Q: What does r2SCAN give for inverse spinel Zn2SnO4 in Imma, No. 74 (temperature: 300, carriers: electrons, doping: 19)?
A: The longitudinal elastic constant supplied to AMSET is 250 GPa.

Task: estimate the r2SCAN result for LiNbO3-type ZnSnO3 in R3c, No. 161 (temperature: 300, carriers: electrons, doping: 19).
Answer: longitudinal elastic constant supplied to AMSET 307 GPa

Task: estimate the r2SCAN result for B3 MgSe (temperature: 300, carriers: electrons, doping: 19).
Answer: longitudinal elastic constant supplied to AMSET 74 GPa